DFT results

- Al$_{3}$Sc(111) on a MgWO$_{4}$(010) substrate: r2SCAN+rVV10 interfacial spacing d 1.54 angstrom
- Pt$_{2}$Si on a Si(111) substrate, with segregated Cl: r2SCAN meta-GGA interfacial energy γ 0.38 J/m^2
- P-3m1 TiS2(0001) on P-3c1 Mg4Ta2O9(0001): r2SCAN+rVV10 work of separation 0.44 J/m^2, shortest nearest-neighbour distance across the interface 2.69 angstrom, interface dipole 0.47 eV
- Nb$_{3}$Al$_{2}$C(100) contact on CuAlTe$_{2}$(110): r2SCAN+rVV10 with HSE06 band edges (remark: this method failed a lab check: a barrier's change between two metals on one substrate) n-type Schottky barrier 1.34 eV, p-type Schottky barrier 0.77 eV
- I4/mmm MoSi2(001) on I4/m XeIF7(001): r2SCAN+rVV10 shortest nearest-neighbour distance across the interface 1.60 angstrom, interface dipole -2.59 eV
- junction between PbHf$_{0.75}$Sn$_{0.25}$O$_{3}$ and PbZr$_{0.5}$Hf$_{0.5}$O$_{3}$, (001) orientation, at the in-plane lattice constant of BaZrO$_{3}$: a dielectric-dependent hybrid with spin–orbit coupling (remark: this method failed a lab check: barrier for electrons) CBO (PbZr$_{0.5}$Hf$_{0.5}$O$_{3}$ relative to PbHf$_{0.75}$Sn$_{0.25}$O$_{3}$) -0.011 eV
- Cd(0001)/monolayer MoSe$_{2}$ contact: r2SCAN+rVV10 with HSE06 band edges (remark: this method failed a lab check: a barrier's change between two contacts, against spectra) n-type Schottky barrier 0.37 eV, p-type Schottky barrier 1.435 eV
- PdTe$_{2}$ on a GaAs(100) substrate: r2SCAN with HSE06 band edges (remark: this method failed its lab check) n-type Schottky barrier 0.57 eV, p-type Schottky barrier 0.66 eV
- MgAu(110) contact on MgF$_{2}$(110): r2SCAN+rVV10 with HSE06 band edges (remark: this method failed a lab check: a barrier's change between two metals on one substrate) n-type Schottky barrier 2.35 eV, p-type Schottky barrier 7.28 eV
- TmAu(110) contact on cubic CdS(110): r2SCAN+rVV10 with HSE06 band edges (remark: this method failed a lab check: a barrier's change between two metals on one substrate; 4f levels left out) n-type Schottky barrier -0.07 eV, p-type Schottky barrier 2.18 eV
- C2/c CaGa4O7(100) on Pna21 CdP2(010): r2SCAN+rVV10 with HSE06 band edges VBO (CaGa$_{4}$O$_{7}$ relative to CdP$_{2}$) -2.65 eV, CBO (CaGa$_{4}$O$_{7}$ relative to CdP$_{2}$) -0.29 eV
- Ni$_{3}$Ge(111) contact on ZrSe$_{2}$(0001): r2SCAN+rVV10 with HSE06 band edges (remark: this method failed a lab check: a barrier's change between two metals on one substrate) n-type Schottky barrier 0.15 eV, p-type Schottky barrier 0.69 eV
- P63/mmc Ti3Al(0001) on P63mc GaN(11-20): r2SCAN+rVV10 (remark: this method failed a lab check: work of separation) work of separation 3.24 J/m^2
- PdHg(101)/SrO$_{2}$(001) stack: r2SCAN+rVV10 shortest nearest-neighbour distance across the interface 2.81 angstrom, interface dipole 0.80 eV
- film of SiC$_{2}$N$_{4}$(110) on ZnSnP$_{2}$(110): r2SCAN+rVV10 with HSE06 band edges VBO (SiC$_{2}$N$_{4}$ relative to ZnSnP$_{2}$) -1.65 eV, CBO (SiC$_{2}$N$_{4}$ relative to ZnSnP$_{2}$) 2.20 eV
- Pnnm NiSb2(010) on Cmcm Sr3Sn2O7(001): r2SCAN+rVV10 with HSE06 band edges (remark: this method failed a lab check: a barrier's change between two metals on one substrate) n-type Schottky barrier 0.65 eV, p-type Schottky barrier 3.48 eV
- Sb(0001) on a ThO$_{2}$(111) substrate: r2SCAN+rVV10 (remark: this method failed a lab check: a work of adhesion's change between two substrates) work of separation 0.34 J/m^2, work of adhesion W$_{ad}$ (at most 2γ_metal) 0.34 J/m^2
- YNi$_{2}$(100)/SrO(100) stack: r2SCAN+rVV10 (remark: this method failed a lab check: work of separation) work of separation 1.35 J/m^2
- a-HfSiO$_{4}$ with a largely disordered CuY metal gate, with 4.5 interfacial O atoms per nm²: r2SCAN with HSE06 band edges (remark: a learned potential made the glass; doubtful) p-type Schottky barrier 5.03 eV
- Ru(0001) on an Y$_{2}$Si$_{2}$O$_{7}$(111) substrate: r2SCAN+rVV10 interfacial spacing d 1.82 angstrom
- KNbO3/K0.5Ag0.5Ta0.25Sb0.75O3 on K0.5Ag0.5Ta0.25Sb0.75O3(001): a dielectric-dependent hybrid with spin–orbit coupling VBO (KNbO$_{3}$ relative to K$_{0.5}$Ag$_{0.5}$Ta$_{0.25}$Sb$_{0.75}$O$_{3}$) -0.075 eV, computed energy gap of KNbO$_{3}$ 2.954 eV, computed energy gap of K$_{0.5}$Ag$_{0.5}$Ta$_{0.25}$Sb$_{0.75}$O$_{3}$ 2.792 eV
- Si$_{0.5}$Ge$_{0.5}$/Si(111) heterostructure with an interfacial Ge or Si atom replaced by Tl, incorporated dose: 1.95x10^14 at/cm2: HSE06 hybrid DFT (remark: the alloy is an ordered stand-in) energy on the substitutional site in the interior of Si relative to the main interface site 0.25 eV, E(Ge site, 2nd Si$_{0.5}$Ge$_{0.5}$ atomic layer) − E(main interface site) 0.04 eV, E(Si site, 2nd Si$_{0.5}$Ge$_{0.5}$ atomic layer) − E(main interface site) 0.00 eV, energy at the Si site in bulk Si$_{0.5}$Ge$_{0.5}$ relative to the main interface site -0.02 eV
- a-ZrO$_{2}$ with a crystalline HfAlN$_{2}$ metal gate, with 4.5 interfacial O atoms per nm²: r2SCAN meta-GGA (remark: a learned potential made the glass; this method failed its lab check) Φ$_{m}$,eff 3.718 eV
- YCu$_{2}$ on a SiGe(110) substrate: r2SCAN with HSE06 band edges (remark: this method failed its lab check) n-type Schottky barrier 0.54 eV, p-type Schottky barrier 0.49 eV